Computed values

formula & symmetry & theory & result \\
\hline
Cs$_3$AuPb$_4$ & Pmmn & r²SCAN & mean Bader basin volume (Cs) 44.6 Å³; mean Bader basin volume (Au) 34.3 Å³; mean Bader basin volume (Pb) 47.2 Å³ \\
Sr$_2$MgCu$_3$Ga$_4$ & P$\bar{4}$m2 & r²SCAN & mean Bader basin volume (Sr) 18.8 Å³; mean Bader basin volume (Mg) 7.4 Å³; mean Bader basin volume (Cu) 19.8 Å³; mean Bader basin volume (Ga) 23.5 Å³ \\
Ca5MgNi4 & C2/m & r²SCAN & mean Bader basin volume (Ca) 22.5 Å³; mean Bader basin volume (Mg) 9.3 Å³; mean Bader basin volume (Ni) 32.3 Å³ \\
Ce$_5$C$_2$Cl$_9$ & P$\bar{1}$ & r2SCAN+U & mean Bader basin volume (Ce) 20.7 Å³; mean Bader basin volume (C) 14.5 Å³; mean Bader basin volume (Cl) 28.3 Å³ \\